First-principles data

According to DD-PBE0 on HSE06 geometries, an oxygen divacancy in α-quartz silicon dioxide (charge +1, spin 1/2, about C1 symmetry, nucleus: O with 2 Si at 1.61 to 1.64 Å, 1.64 Å from the atom with the most spin, the higher in isotropic coupling's size of 2 such) (remark: this charge is never the stable one) has a ¹⁷O hyperfine coupling (Axx + Ayy + Azz)/3 of -55.2 MHz, an axial component of the ¹⁷O hyperfine tensor, (A∥ − A_iso)/2 of -7.31 MHz, a ¹⁷O quadrupole coupling constant of -5.43 MHz and a Voronoi spin population of the atom of 0.052 electrons. According to r2SCAN, a Ga atom (bonded to 4 O; 3.05 Å from the defect) at an O vacancy holding one H (charge +1; as H on metal; the missing O was bonded to 3 Ga and 1 Zn; nearest metals Ga at 2.1 Å, Zn at 2.2 Å, Ga at 2.4 Å, Ga at 2.5 Å and Ga at 3.1 Å) in underdense amorphous InGaZnO4 of density 5.53 g/cm³ (remark: such values missed their lab check; a learned potential made the glass; the structure isn't a minimum in HSE06) has a C_Q(⁷¹Ga) of 14.5 MHz and a quadrupolar asymmetry of 0.49. At the ωB97M-V/SMD//B3LYP-D4 level, the aqueous reaction of HF plus H3O⁺ with B(OH)F-OSi(OH)3 (a cluster representing borosilicate glass) that breaks the B-O bond (explicit solvation by 3 extra waters, 1 molar etchant in preassociated form, associative channel) (remark: this method missed its lab check) shows a G(reactant complex) − G(separated reactants) at 25 °C of 22.7 kJ mol⁻¹, a ΔG‡(TS1) vs. separated reactants (B–F formation + H transfer, 25 °C) of 33.0 kJ mol⁻¹, a free-energy difference at 25 °C (first intermediate, an adduct, minus separated reactants) of 5.1 kJ mol⁻¹, a free energy of the hydrogen-transfer transition state TS2 with respect to the isolated reactants at 25 °C of 13.0 kJ mol⁻¹, a Gibbs free energy of the second intermediate (adduct) relative to the separated reactants at 25 °C of 6.6 kJ mol⁻¹ and a G_rel of the product complex (25 °C, reference: infinitely separated reactants) of -4.8 kJ mol⁻¹. At the r2SCAN molecular dynamics level, the Si PKA in cubic silicon [Fd-3m] (struck atom bonded to 4 Si, 24.8 eV transferred, single event, 144 atoms per cell, 0 K, initial momentum along [0.33 0.32 1], 30° off the direction to a bonded atom, Si lying 2.0 Å downrange at a lateral offset of 1.2 Å) shows an E_kin of the PKA at 3.47 fs of 23.14 eV, an E_kin of the PKA at 5.28 fs of 20.79 eV, an E_kin of the PKA at 7.2 fs of 17.41 eV, an E_kin of the PKA at 11.67 fs of 11.82 eV, an E_kin of the PKA at 16.75 fs of 11.07 eV and an E_kin of the PKA at 24.58 fs of 10.47 eV. According to r2SCAN-D4//PBE0-D3(BJ), the gas-phase reaction Nb(CH3)3Cl2 → Nb(CH3)3Cl + Cl (remark: not checked against measurements) has a reaction enthalpy ΔrH at T = 298 K of 388.3 kJ mol⁻¹. At the transition-state theory on ωB97M-V//r2SCAN+rVV10 level, the reaction [C6H13S]* + HfCp(NMe2)3 → NMe2* + [C6H13S]Hf(C5H5)(NMe2)2 (HfCp(NMe2)3 = (cyclopentadienyl)tris(dimethylamido)hafnium) at a full inhibitor layer of hexanethiol (bound by HexSH + OH* → C6H13S* + H2O; 4.2 per nm²), less one molecule per cell, on a-HfO2 (6.7 OH/nm²) (in-plane cell area 1.19 nm², pressure of the gas 10 Pa) (remark: not checked against measurements; from a constrained structure, not a true saddle; one patch of a glass that a learned potential made; with estimated vibrations) shows a log10 of net reaction events per site per second at 150 °C, disregarding competing reactions of -11.5, a log10 of net reaction events per site per second at 250 °C, disregarding competing reactions of -10.7 and a log10 of net reaction events per site per second at 350 °C, disregarding competing reactions of -10.1. At the HSE06 (relaxed in HSE06) level, an interstitial O2 in amorphous InGaZnO_x (In:Ga:Zn = 1:4:1) (next to a void, where at charge 0 it settles as molecular O2 in the triplet state, both O atoms lacking bonds to metal cations) (remark: a learned potential made the glass; not checked against measurements, and a related check on crystals missed; one site in one model) shows a (0/2-) thermodynamic transition level below the conduction band edge of 0.84 eV, a (0/-) thermodynamic transition level below the conduction band edge of 0.99 eV and a (-/2-) thermodynamic transition level below the conduction band edge of 0.68 eV. At the rev-vdW-DF2//r2SCAN+rVV10 level, the reaction RuO4 → RuO4* (in which the surface's Si-N bond parts) at a full inhibitor layer of butanoic acid (bound by nPrCOOH + NH2* → C4H7O2* + NH3; 4.3 per nm²) on a-Si3N4 with 4.3 NH2/nm² and 4.3 NH/nm² (1.16 nm² periodic slab model) (remark: not checked against measurements; from a constrained structure, not a true saddle; its edge-sharing tetrahedra may be unusually reactive; its electronic state is in doubt; one patch of a glass that a learned potential made; the slab has a lower form) shows an apparent activation energy relative to the separated reactants of 4.73 eV, a barrier height measured from the adsorbed state of 5.19 eV and a shift of the transition-state energy by the inhibitor, inhibited less uninhibited surface, each at its best site of 4.41 eV. At the r2SCAN ΔSCF on r2SCAN+rVV10 geometries level, a C atom (bonded to H and 2 C, and to Al of the surface) of intact adsorbed pyrrole on pristine α-Al2O3(0001) (0.73 nm⁻² coverage) (remark: not checked against measurements) shows a core-level C 1s binding-energy shift (relative to C bonded to H and 2 C in gaseous pyrrole) of 0.40 eV, an initial-state part of the C 1s shift (relative to C bonded to H and 2 C in gaseous pyrrole) of 1.34 eV and a final-state (screening) part of the C 1s shift (relative to C bonded to H and 2 C in gaseous pyrrole) of -0.94 eV. At the HSE06 level, Ta on Si's site in zinc-blende SiGe [F-43m] (an ordered alloy, in its lowest form at each charge) (remark: not checked against measurements) shows a (0/-) thermodynamic transition level above the valence band edge of 0.63 eV, a d(ET − EV)/dp, 0/-1 level of 2 meV/GPa and a pressure coefficient of the depth of the (0/-1) charge transition level below the conduction band edge of -20 meV/GPa. According to r2SCAN, cubic molybdenum [Im-3m] (tensile axis ∥ [111], all other σij = 0) (remark: not checked against measurements; approximate; only a few wavevectors were tested) has a soft-phonon-limited theoretical strength (true stress) of 31.6 GPa and a tensile engineering strain at first instability of 22.2 %. At the optB88-vdW//rev-vdW-DF2 level, the reaction Ru(PhEt)(chd)* → Ru(chd)* + PhEt* on Ru(0001) precovered with 1.3 PhEt per nm² (1.59 nm² cell, PhEt: ethylbenzene, chd: 1,3-cyclohexadiene) (remark: the same calculation in rev-vdW-DF2 missed its lab check on clean surfaces' barriers; the clean surface's value is doubtful; the saddle is mainly another motion than the bond's breaking) shows a transition-state destabilization relative to the clean surface, both energies referenced to the gas (positive = less stable) of 0.18 eV.